Calculated properties

Crystal & Space group & Theory & Remark & Energy of mixing from Ba2ZrSnO6 and Sr2ZrSnO6 in the Fm-3m structure [meV/atom] \\
\hline
BaSrZrSnO6 & F-43m & r²SCAN & doubtful: the cell and its end members may not have kept one structure & 3.778 \\